- Al₂CuCo(100) surface (space group Pmn2₁, orthorhombic), d_slab = 6.2 Å: DFT-PBEsol DOS near EF (about ±0.2 eV) 0.688 states/eV per atom
- nickel germanide (NiGe), (001) thin film, film thickness ~9 Å: DFT-PBE (remark: doubtful) DOS near EF (about ±0.2 eV) 0.504 states/eV per atom
- GST124 (GeSb₂Te₄) (space group R-3m, rhombohedral), (10-11) facet, d_slab = 11.0 Å: DFT-PBEsol (remark: doubtful) DOS near EF (about ±0.2 eV) 0.222 states/eV per atom
- RuTiO₄(010) surface (space group Cmmm, orthorhombic), d_slab = 9.9 Å: DFT-PBEsol DOS near EF (about ±0.2 eV) 0.543 states/eV per atom, spin polarisation in the vicinity of the Fermi level -14.13 %, maximum spin magnetic moment on a single atom 0.772 μ_B
- VCoNiSi6 (space group I4mm), (100) surface, 7.2 Å film: DFT (LDA) DOS near EF (about ±0.2 eV) 0.477 states/eV per atom
- ZrNb3C4 (space group R-3m): DFT-PBEsol DOS near EF (about ±0.2 eV) 0.326 states/eV per atom
- layered TiLiO₂ (space group R-3m, rhombohedral): DFT-PBE DOS near EF (about ±0.2 eV) 0.404 states/eV per atom, average vF 3.785 10⁵ m/s
- cupric oxide (CuO), (101) thin film, thickness of about 8 Å, with substitution of the outermost O by Se: DFT (r2SCAN) DOS near EF (about ±0.2 eV) 0.327 states/eV per atom, spin polarisation in the vicinity of the Fermi level -0.82 %, maximum spin magnetic moment on a single atom 0.520 μ_B